{"compound": "cubic ZnS", "system": "In-on-Zn substitution, sublattice concentration 1/16", "method": "DFT-LDA", "substitutional energy [eV]": 2.02}